DFT results

With DFT-PBEsol, we obtain for a substitutional nitrogen impurity at the oxygen site in double perovskite Ba2ZnMoO6 (1 in every 24 substituted) (remark: doubtful) a net spin moment of the cell of 0.965 μB.

Calculations on a neutral fluorine-site vacancy in rutile ZnF2 (periodic cell with 24 atoms) with DFT-r2SCAN yield a mean outward shift of the defect site's first shell of neighbours of -0.036 Å and a largest shift of a host atom of 0.065 Å.

With DFT-PBE, we obtain for the (110) NiAg surface [Pm-3m] (d_slab = 8.5 Å) (remark: doubtful: it includes the strain energy of another functional's geometry) a surface energy of 1.24 J/m2.

With DFT-PBE, we obtain for Hf3S4Se2 [P-3m1] a calculated widest gap near the Fermi level of 0.506 eV and a calculated gap between filled and empty levels of 0.506 eV.

Calculations on Li4NF [I4_1/a] with DFT-HSE06 yield a calculated band gap of 3.47 eV.

Calculations on a substitutional carbon impurity at the nitrogen site (site 7 of 7) in V2W5N7 [Amm2] (14.3% C doping) with r2SCAN+SOC yield a density of states within about 0.4 eV of the Fermi level of 0.431 states/eV per atom.

With PBE+D3(BJ), we obtain for Sb substituting for Nb in NbMoS4 [Pmma] (1 in 4) a lattice constant a of 11.87 Å, a lattice constant b of 3.265 Å, a lattice constant c of 5.708 Å, a mean distance from the doped site to its 6 nearest neighbours of 2.573 Å and a change in volume per atom of 3.043 %.

With EAM (force field), we obtain for FeCoNi [P3m1] (remark: without LO-TO splitting) a top optical phonon of 266 cm-1.

Calculations on the (010) surface of Fe2CoNi [Cm] (6.3 Å film) with DFT-PBE yield a surface energy of 2.33 J/m2.

Calculations on a neutral zirconium-on-lead antisite (site 2 of 2) in Pb2ZrTiO6 [P4mm] (periodic cell with 30 atoms) with DFT-PBEsol yield a mean outward shift of the defect site's first shell of neighbours of -0.094 Å and a largest shift of a host atom of 0.663 Å.

With SevenNet-l3i5 (machine-learned potential), we obtain for LiBiO3 [R-3] a volume of 13.1 Å³/atom.

Calculations on a neutral germanium-site vacancy (site 10 of 15) in ordered Ge0.9375Si0.0625 [P3m1] (periodic cell with 48 atoms) with DFT-PBEsol (remark: doubtful) yield a net spin moment of the cell of 0.453 μB and a largest spin moment on one atom of 0.043 μB.

With DFT-PBE, we obtain for HfSnSiGeO8 [I-4m2] a mean electron mass of 0.34 m_e.

With rev-vdW-DF2, we obtain for SnAsSe3 [R-3] a volume of 28.5 Å³/atom.

With r2SCAN+D3(BJ), we obtain for the (010) TlGaAlP3 surface [Imm2] (d_slab = 4.0 Å) a calculated smallest direct gap of 1.634 eV.

With DFT-r2SCAN, we obtain for a substitutional lead impurity at the lithium site in Li3PO4 [P-43n] (1 in every 12 substituted) a calculated widest gap near the Fermi level of 3.236 eV and a calculated gap between filled and empty levels of 1.543 eV. When undoped Li3PO4 (γ, Pnma) is measured, the band gap is 8.0 eV (single crystal).